Calculated properties

optB88-vdW//r²SCAN+rVV10 gives the reaction O-[C3H9Si]* + Mo(MeCp)(CO)2(NO) → O-Mo(CO)2(NO)* + [C3H9Si]MeCp (Mo(MeCp)(CO)2(NO) = dicarbonyl(methylcyclopentadienyl)(nitrosyl)molybdenum) at a full inhibitor layer of (dimethylamino)trimethylsilane (bound by SiMe3(NMe2) + H* → SiC3H9* + C2H7N; 2.7 per nm²), less one molecule per cell, on a-Al₂O₃ slab with 7.2 surface OH per nm² (simulation cell cross-section 1.11 nm²) (remark: not checked against measurements; one patch of a glass that a learned potential made; the slab has a lower form) a transition-state level, with the zero of energy at the separated reactants of 2.08 eV, an activation barrier from the adsorbed state of 3.11 eV, a reaction energy to the adsorbed products, relative to the separated reactants of 1.12 eV and a net reaction energy with reactants and products at infinite separation of 1.73 eV.
rev-vdW-DF2//r²SCAN+rVV10 predicts that the reaction Ru(EtCp)2 → C14H17Ru* + H* (by C-H scission; Ru(EtCp)2 = bis(ethylcyclopentadienyl)ruthenium) at a full inhibitor layer of 1,2,4-triazole (bound by triazole → C2H3N3*; 3.8 per nm²) on bare Ru(0001) slab (simulation cell cross-section 1.57 nm²) (remark: not checked against measurements; an unconfirmed saddle; the inhibitors move aside, over an unknown barrier) has a transition-state level, with the zero of energy at the separated reactants of 0.42 eV, an activation barrier from the adsorbed state of 1.13 eV and a shift of the transition-state energy by the inhibitor, inhibited less uninhibited surface, each at its best site of 2.26 eV.
r²SCAN+rVV10 gives the reaction [C4H7O]* + Ru(EtCp)2 → EtCp* + [C4H7O]Ru(EtCp)* (Ru(EtCp)2 = bis(ethylcyclopentadienyl)ruthenium) at a full inhibitor layer of butanal (bound by butanal → C4H7O* + ½ H2; 5.9 per nm²), less one molecule per cell, on bare Mo(110) slab (simulation cell cross-section 1.54 nm²) (remark: not checked against measurements; from a constrained structure, not a true saddle) a transition-state level, with the zero of energy at the separated reactants of 5.56 eV and an activation barrier from the adsorbed state of 6.26 eV.
optB88-vdW//r²SCAN+rVV10 gives the reaction O-H* + Ru(EtCp)2 → O-Ru(EtCp)* + EtCpH (Ru(EtCp)2 = bis(ethylcyclopentadienyl)ruthenium) at a full inhibitor layer of octylphosphonic acid (bound by OctPO3H2 + OH* → PC8H18O3* + H2O; 0.7 per nm²) on SiOCH, modeled as methylated amorphous SiO₂ with 2.8 Si-CH₃ and 1.4 OH per nm² (simulation cell cross-section 1.45 nm²) (remark: not checked against measurements; one patch of a glass that a learned potential made; the slab may have a lower form) a transition-state level, with the zero of energy at the separated reactants of 1.13 eV, an activation barrier from the adsorbed state of 2.33 eV, a shift of the transition-state energy by the inhibitor, inhibited less uninhibited surface, each at its best site of 0.32 eV, a reaction energy to the adsorbed products, relative to the separated reactants of 0.39 eV and a net reaction energy with reactants and products at infinite separation of 1.95 eV.
optB88-vdW//r²SCAN+rVV10 predicts that the reaction [C8H17O3P]H* + MoCl5 → [C8H17O3P]MoCl4* + HCl at a full inhibitor layer of octylphosphonic acid (bound by OctPO3H2 + NH2* → PC8H18O3* + NH3; 4.3 per nm²) on a-Si₃N₄ surface bearing 4.3 NH₂ groups and 4.3 NH groups per nm² (simulation cell cross-section 1.16 nm²) (remark: not checked against measurements; from a constrained structure, not a true saddle; its edge-sharing tetrahedra may be unusually reactive; one patch of a glass that a learned potential made; the products lie above the transition state; the slab has a lower form) has a transition-state level, with the zero of energy at the separated reactants of 1.81 eV.
r²SCAN+rVV10 predicts that the reaction Si-O + H2O → Si-OH + H-O of one molecule with one Si-O bond in ZrSiO₄ with an amorphous structure (local environment of one typical 1.64 Å bond: 4 O around the attacked Si, 1 Si and 2 Zr around the leaving O, whose remaining bonds make 113° and 132° with that bond) (remark: barely checked against measurements; a learned potential made the glass; other bonds change too; probably about 0.2 eV too low, to judge by coupled cluster on molecules; the search is unsure in glasses with a metal; the highest of 3 saddles; the H passes by way of another atom; a higher saddle may lie on the way) has a barrier height ΔE‡ relative to the infinitely separated molecule and glass of 1.07 eV.
optB88-vdW//r²SCAN+rVV10 predicts that the reaction Hf(NMe2)4 → C8H23HfN4* + H* (by C-H scission; Hf(NMe2)4 = tetrakis(dimethylamido)hafnium) at a full inhibitor layer of methoxytrimethylsilane (bound by SiMe3(OMe) → SiC4H11O* + ½ H2; 2.7 per nm²), less one molecule per cell, on bare W(110) slab (simulation cell cross-section 1.48 nm²) (remark: not checked against measurements) has a transition-state level, with the zero of energy at the separated reactants of -0.44 eV, a shift of the transition-state energy by the inhibitor, inhibited less uninhibited surface, each at its best site of 2.48 eV and a reaction energy to the adsorbed products, relative to the separated reactants of -1.55 eV.
rev-vdW-DF2 on r²SCAN+rVV10 geometries predicts that the reaction Si-C + NH3 → Si-NH2 + H-C of one molecule with one Si-C bond in a-SiCN:H (21 at.% H, Si₄₆N₃₂C₂₆H₂₈) (average of 3 typical bonds) (remark: barely checked against measurements; the glass is a bond-switching model; this glass's gap and easiest reactions may be those of defects; probably about 0.2 eV too low, to judge by coupled cluster on molecules; many such bonds gave no path; at some sites a higher saddle may lie on the way) has a barrier height ΔE‡ relative to the infinitely separated molecule and glass of 2.07 eV.